Calculated properties

formula	symmetry	system	theory	remark	result
trigonal Bi$_{3}$Te$_{2}$S	P$\bar{3}$m1, #164	Cd-on-Bi substitution (Cd$_{Bi}$) (next to 3 Bi), 1-in-18 replacement	r2SCAN+D3(BJ)	-	substitution energy 0.98 eV
triclinic CuMnGaSeS$_{2}$	P1, #1	-	PBEsol+DMFT	not the ground state	largest lasting moment of a d shell in the paramagnet 4.737 μB; largest instantaneous moment of a d shell 4.766 μB
tetragonal Zr$_{5}$Mo	P4/mmm, #123	(110) face, 9.3 Å thin film	r2SCAN+SOC	-	surface energy 1.58 J/m2
tetragonal Rb$_{4}$GaI$_{5}$	I4, #79	(110) face, 15.9 Å thin film	DFT-LDA	-	ionization potential 4.56 eV
Hf15B3CN11	Cm	-	hybrid DFT (HSE06)	-	density of states within about 0.4 eV of the Fermi level 0.192 states/eV per atom
rhombohedral LiLuC$_{2}$O$_{6}$	R$\bar{3}$, #148	Hg-on-Li substitution (Hg$_{Li}$), 1-in-4 replacement	hybrid DFT (HSE06)	doubtful	calculated widest gap near the Fermi level 2.717 eV
PdNb2S6	C2/m	Te substituting for S (site 2 of 3), 1 in 18	PET-OMat-S (machine-learned potential)	doubtful: it includes the strain energy of another functional's geometry	substitution energy 0.66 eV
VNi5	Cmmm	(100) surface, 7.0 Å film	DFT (r2SCAN)	-	work function 4.81 eV
Y2Pt3AgGe4	P-4m2	neutral Y-on-Pt antisite (5-fold site), 30-atom cell, from the pure elements	SevenNet-l3i5 (machine-learned potential)	-	formation energy 1.92 eV
hexagonal Au$_{3}$Ag$_{2}$In	P$\bar{6}$m2, #187	-	vdW-DF3-opt1	-	density of states within about 0.2 eV of the Fermi level 0.281 states/eV per atom
orthorhombic Fr$_{4}$RbBr$_{5}$	Immm, #71	(010) face, 7.3 Å thin film	sX-LDA	-	calculated smallest direct gap 4.640 eV
orthorhombic Pb$_{5}$S$_{3}$Se$_{2}$	Fmmm, #69	-	DFT-LDA	-	calculated widest gap near the Fermi level 0.337 eV; calculated gap between filled and empty levels 0.337 eV